Calculated properties

With PBE, we obtain for Al3BN4 [P-43m, cubic] (remark: without LO-TO splitting) a top zone-centre optical mode of 752 cm⁻¹.